First-principles data

formula & symmetry & functional & reflectance (450 nm) [%] & reflectance (550 nm) [%] & reflectance (633 nm) [%] & reflectance (650 nm) [%] \\
\hline
Ca$_{2}$Ag$_{3}$Al$_{4}$Sn & P$\bar{4}$m2 & r2SCAN & 58 & 54 & 53 & 51 \\
Pd15Cu4Ag & P4/mmm & r2SCAN & 64 & 66 & 68 & 69 \\
Ca$_{2}$Mg & I4/mmm & r2SCAN & 53 & 67 & 78 & 79 \\
Sc2OsIr & Fm-3m & r2SCAN & 40 & 44 & 51 & 51 \\
Ca$_{2}$AlSi & P2$_{1}$/m & r2SCAN & 42 & 44 & 45 & 44 \\
K$_{4}$Pa$_{3}$SnO$_{12}$ & Im$\bar{3}$m & r2SCAN & 10 & 9 & 7 & 7 \\
La$_{2}$Pt$_{3}$Ga$_{6}$ & P$\bar{6}$2m & r2SCAN & 44 & 47 & 62 & 64 \\
Sr2Ru2P2N & C2/m & r2SCAN & 41 & 45 & 46 & 46 \\
LaRh2Ga & R-3m & r2SCAN & 56 & 59 & 55 & 55 \\
MnPaGe$_{2}$O$_{8}$ & I$\bar{4}$m2 & r2SCAN+U & 12 & 10 & 9 & 9 \\
La$_{2}$MgGa$_{6}$ & P$\bar{3}$m1 & r2SCAN & 63 & 64 & 63 & 63 \\
ThTc2 & P63/mmc & r2SCAN & 63 & 64 & 66 & 67 \\
Ba$_{5}$La$_{3}$S$_{8}$ & R$\bar{3}$m & r2SCAN+rVV10 & 9 & 5 & 7 & 7 \\
Y$_{8}$P$_{3}$Te$_{3}$Se & R$\bar{3}$m & r2SCAN+rVV10 & 28 & 25 & 28 & 29 \\
Ba$_{2}$Pd$_{6}$GeB & R$\bar{3}$m & r2SCAN & 42 & 53 & 51 & 48 \\
ordered BaMg$_{2.5}$Zn$_{2.5}$ & Pmmm & r2SCAN & 64 & 64 & 67 & 68 \\
Rb$_{3}$Y$_{2}$ThS$_{6}$ & C2/m & r2SCAN+rVV10 & 15 & 13 & 10 & 9 \\
HfSb & P2$_{1}$3 & r2SCAN & 46 & 46 & 48 & 48 \\
MgFeRhIr & F$\bar{4}$3m & r2SCAN & 60 & 60 & 61 & 61 \\
Ba$_{2}$SnBiSb & Pmmn & r2SCAN+rVV10 & 45 & 46 & 45 & 45 \\
CaRh$_{4}$Sb$_{12}$ & Im$\bar{3}$ & r2SCAN & 59 & 55 & 54 & 54 \\
MnGa$_{4}$ & Im$\bar{3}$m & r2SCAN & 59 & 55 & 45 & 44 \\
Sc6IrCu5 & Cmmm & r2SCAN & 31 & 40 & 50 & 51 \\
Sc$_{3}$Pd$_{2}$Au$_{3}$ & P$\bar{6}$2m & r2SCAN & 46 & 51 & 50 & 52 \\